| Crystal | Space group | Case | Method | Result |
|---|---|---|---|---|
| Zn₄AuCuPt₂La₂ | P4̄m2 | ε = +2.25% along [110], all other strain components zero | r²SCAN | mean nearest-neighbour (NN) spacing 2.697 Å; smallest first-neighbour distance of copper 2.559 Å; maximum distance from Cu to its first-shell neighbors 2.559 Å |
| Ga₃ZnNi₄La₂ | P4̄m2 | uniaxial strain ∥ [110]: -1.2% | GGA-PBEsol | density of states within about 0.2 eV of the Fermi energy 0.778 states/eV per atom; elastic strain energy 0.000 meV/atom; uniaxial stress (tension positive) -0.056 GPa |